First-principles data

compound, space group, system, experimental value, functional, ΔHf [eV atom⁻¹]
Co1 Mo3 Nb8 O32, P1, -, -, r²SCAN, -2.40
Hf1 O6 Si2, C2/c, -, -, r²SCAN, -3.27
schreibersite (Fe3P), -, -, formation enthalpy = -0.423 eV/atom (298 K), r²SCAN, -0.26
Co1 Mg7 Mo16 O32, I-42m, -, -, r²SCAN+U, -2.19
Dy1 O6 Sb1 Sn1, P312, -, -, r²SCAN, -2.35
Hg7Cd8PtSe8S8, P1, no spin, -, r²SCAN+rVV10, -0.44
Er3 Te2 Tl1, Immm, -, -, r²SCAN+rVV10, -1.20
In1 N1 Sc2, P63/mmc, -, -, GGA-PBEsol, -1.29
AgCu2AsTe4, I-42m, -, -, r²SCAN, -0.05
Bi5 O12 Ru2, C2/m, -, -, r²SCAN+rVV10, -1.28
In1 Y3, Pm-3m, -, -, r²SCAN, -0.34
Nb2 Ta1 W2, I4/mmm, -, -, r²SCAN+rVV10, -0.06